Compound	Case	Functional	Remark	Transition-state energy relative to the separated reactants [eV]
OH-terminated amorphous HfO2 (6.7 OH nm⁻²)	reaction [CHO2]* + Hf(NMe2)4 → NMe2* + [CHO2]Hf(NMe2)3* (Hf(NMe2)4 = tetrakis(dimethylamido)hafnium) at a full inhibitor layer of HCOOH (bound by HCOOH + OH* → CHO2* + H2O; 6.7 per nm²), less one molecule per cell,, in-plane cell area 1.19 nm²	rev-vdW-DF2//r2SCAN+rVV10	not checked against measurements; from a constrained structure, not a true saddle; one patch of a glass that a learned potential made	-0.89